Simulation summary

Crystal  Symmetry  Case  Theory  Remark  Formation energy [eV]
TiZr2N3  P-3m1  neutral nitrogen vacancy (next to 6 Zr), supercell size: 24 atoms, reference: pure elements  optB88-vdW  doubtful: it includes the strain energy of another functional's geometry  3.76